Calculations on Ni4MgLa2Sb3 [No. 115] with r2SCAN yield a number of electrons in occupied 5d states per La atom of 2.4, a barycentre of the filled part of the La 5d band referenced to the Fermi energy of -2.46 eV, a number of electrons in occupied 4f states per La atom of 0.2, a barycentre of the filled part of the La 4f band referenced to the Fermi energy of -1.74 eV, a number of electrons in occupied 3d states per Ni atom of 9.0 and a barycentre of the filled part of the Ni 3d band referenced to the Fermi energy of -1.72 eV.

With r2SCAN, we obtain for Ru3NiSb8 [No. 10] a number of electrons in occupied 3d states per Ni atom of 8.9, a barycentre of the filled part of the Ni 3d band referenced to the Fermi energy of -2.64 eV, a number of electrons in occupied 4d states per Ru atom of 7.6, a barycentre of the filled part of the Ru 4d band referenced to the Fermi energy of -2.60 eV, a number of electrons in occupied 5s states per Sb atom of 1.7 and a barycentre of the filled part of the Sb 5s band referenced to the Fermi energy of -9.72 eV.

Calculations on PdCo4Se8 [No. 216] with r2SCAN yield an ε_2 at 3 eV excluding the intraband (Drude) term of 10 and an ε_2 at 5 eV excluding the intraband (Drude) term of 4.2.

Calculations on Sn3MgBa4O12 [No. 229] with r2SCAN yield an elastic modulus c11 of 229 GPa, an elastic modulus c12 of 82.5 GPa and an elastic modulus c44 of 64.9 GPa.